First-principles data

According to rev-vdW-DF2, the band of the O-H stretch of OH bonded to Hf and Sn (one mode per cell) at the reacting site after the step Sn-O-H* + HfCl4 → Sn-O-HfCl3* + HCl (earlier: SnCl4 binds at O-H and loses Cl as HCl, then H2O replaces the grafted group's Cl with OH, releasing HCl (three times)) on (101) surface of α-cristobalite SiO₂ with 4.9 Q³ silanols/nm² (computational cell 1.6 nm² in area) (remark: the product may have lower forms) has an average bond length for the stretching mode of 0.975 Å.